trigonal Pb3Ta3C4Ge2 (No. 156); rev-vdW-DF2; formation enthalpy 0.69 eV per atom